- gaseous NbH3, name: niobium trihydride: binary-encounter-Bethe (BEB) theory on G0W0 levels//ωB97X-D3(BJ) (remark: not checked against measurements; a structure keeps a stray imaginary mode) 10 eV total electron ionisation (EI) cross-section 0.270 Å², 12 eV total electron ionisation (EI) cross-section 1.08 Å², 15 eV total electron ionisation (EI) cross-section 2.70 Å², 20 eV total electron ionisation (EI) cross-section 4.70 Å², 30 eV total electron ionisation (EI) cross-section 6.72 Å², 50 eV total electron ionisation (EI) cross-section 7.78 Å²
- gaseous GaH(OMe), name: hydrido(methoxo)gallium: binary-encounter-Bethe (BEB) theory on G0W0 levels//ωB97X-D3(BJ) (remark: not checked against measurements) 10 eV total electron ionisation (EI) cross-section 0.208 Å², 12 eV total electron ionisation (EI) cross-section 0.628 Å², 15 eV total electron ionisation (EI) cross-section 1.52 Å², 20 eV total electron ionisation (EI) cross-section 3.35 Å², 30 eV total electron ionisation (EI) cross-section 5.87 Å², 50 eV total electron ionisation (EI) cross-section 8.08 Å²